{"compound": "N at the Σ17 (410)[001] symmetric tilt CSL boundary in fcc Cu", "system": "1.26 at/nm² of solute", "method": "DFT (r2SCAN)", "remark": "this method missed its lab check", "energy change on moving the solute from its most stable bulk Cu site to the most stable segregation site (negative if bound) [eV]": -1.07}